{"compound": "TaNb3N4", "space_group": "C2", "method": "GGA-PBE", "Hill-averaged shear modulus GH [GPa]": 237.0, "isotropic Young's modulus in the Voigt–Reuss–Hill (VRH) scheme [GPa]": 569.8, "highest Γ-point phonon frequency of the simulation cell [1/cm]": 574.1, "NbN–TaN mixing energy (I41md endmembers as reference) [meV/atom]": -2.871, "Poisson's ratio νH in the Hill approximation": 0.202, "longitudinal acoustic velocity (polycrystalline average) [km/s]": 8.058}
{"compound": "ZrWN2", "space_group": "P-6", "method": "PET-OMat-S (machine-learned potential)", "Hill-averaged shear modulus GH [GPa]": 143.4, "isotropic Young's modulus in the Voigt–Reuss–Hill (VRH) scheme [GPa]": 366.2, "elastic tensor component C11 [GPa]": 439.7, "elastic tensor component C12 [GPa]": 212.0, "elastic tensor component C13 [GPa]": 149.0, "elastic tensor component C33 [GPa]": 562.2}
{"compound": "Ag₂CuTeS₃Cl", "space_group": "Cm, no. 8", "method": "PET-OMat-S+D3(BJ) (machine-learned potential)", "Hill-averaged shear modulus GH [GPa]": 9.91, "isotropic Young's modulus in the Voigt–Reuss–Hill (VRH) scheme [GPa]": 27.73, "highest Γ-point phonon frequency of the simulation cell [1/cm]": 353.6, "Cu₃TeS₃Cl–Ag₃TeS₃Cl mixing energy (R3m endmembers as reference) [meV/atom]": -5.049, "Poisson's ratio νH in the Hill approximation": 0.399, "longitudinal acoustic velocity (polycrystalline average) [km/s]": 3.438}
{"compound": "PbGeBi2Te5", "space_group": "P1", "method": "PET-OMAD-S (machine-learned potential)", "Hill-averaged shear modulus GH [GPa]": 15.74, "isotropic Young's modulus in the Voigt–Reuss–Hill (VRH) scheme [GPa]": 40.05, "highest Γ-point phonon frequency of the simulation cell [1/cm]": 149.8, "Poisson's ratio νH in the Hill approximation": 0.273, "longitudinal acoustic velocity (polycrystalline average) [km/s]": 2.593, "transverse elastic wave velocity in the polycrystal [km/s]": 1.450}
{"compound": "Hg4TeSe3", "space_group": "P-43m", "method": "GGA-PBEsol", "remark": "doubtful", "Hill-averaged shear modulus GH [GPa]": 11.34, "isotropic Young's modulus in the Voigt–Reuss–Hill (VRH) scheme [GPa]": 31.59, "Poisson's ratio νH in the Hill approximation": 0.393, "longitudinal acoustic velocity (polycrystalline average) [km/s]": 2.835, "transverse elastic wave velocity in the polycrystal [km/s]": 1.192, "θD from elastic constants [K]": 128.7}
{"compound": "AlInO₃", "space_group": "R32, no. 155", "method": "GGA-PBE", "Hill-averaged shear modulus GH [GPa]": 84.42, "isotropic Young's modulus in the Voigt–Reuss–Hill (VRH) scheme [GPa]": 220.1, "elastic tensor component C11 [GPa]": 331.1, "elastic tensor component C12 [GPa]": 157.4, "elastic tensor component C13 [GPa]": 108.7, "elastic tensor component C33 [GPa]": 285.0}
{"compound": "SnCa₆GeO₂", "space_group": "P4/mmm, no. 123", "method": "GGA-PBEsol", "remark": "doubtful", "Hill-averaged shear modulus GH [GPa]": 47.87, "isotropic Young's modulus in the Voigt–Reuss–Hill (VRH) scheme [GPa]": 114.0, "elastic tensor component C11 [GPa]": 129.1, "elastic tensor component C12 [GPa]": 21.72, "elastic tensor component C13 [GPa]": 33.21, "elastic tensor component C33 [GPa]": 119.1}
{"compound": "Ga₂AlMn₆MgAs₃", "space_group": "P6̄m2, no. 187", "method": "PET-OMat-S (machine-learned potential)", "Hill-averaged shear modulus GH [GPa]": 70.25, "isotropic Young's modulus in the Voigt–Reuss–Hill (VRH) scheme [GPa]": 175.2, "elastic tensor component C11 [GPa]": 244.0, "elastic tensor component C12 [GPa]": 84.85, "elastic tensor component C13 [GPa]": 41.00, "elastic tensor component C33 [GPa]": 225.1}